hybrid DFT (HSE06) run on wurtzite AlN, C substituting for N paired with C substituting for N, charge +3, spin 1/2, about Cs symmetry, nucleus: C with 1 C at 1.34 Å and 4 Al at 1.93 to 2.30 Å, part of the defect, 1.34 Å from the atom with the most spin finished: smallest-magnitude principal value of the ¹³C hyperfine tensor = -20.9 MHz, principal ¹³C hyperfine coupling constant of intermediate magnitude = -24.1 MHz, A(¹³C) principal value (largest in magnitude) = 63.9 MHz, core polarisation term of the ¹³C isotropic HFCC = -30.7 MHz
hybrid DFT (HSE06) run on 4H-SiC, Ga substituting for Si paired with vanadium substituting for Si, 4H polytype, charge -1, spin 1/2, on the hexagonal site of Si and the quasi-cubic site of Si, about Cs symmetry, nucleus: C with 3 Si at 1.86 to 1.88 Å and 1 V at 1.98 Å, 1.98 Å from the atom with the most spin finished: smallest-magnitude principal value of the ¹³C hyperfine tensor = -17.0 MHz, principal ¹³C hyperfine coupling constant of intermediate magnitude = -18.5 MHz, A(¹³C) principal value (largest in magnitude) = -20.4 MHz, core polarisation term of the ¹³C isotropic HFCC = 3.22 MHz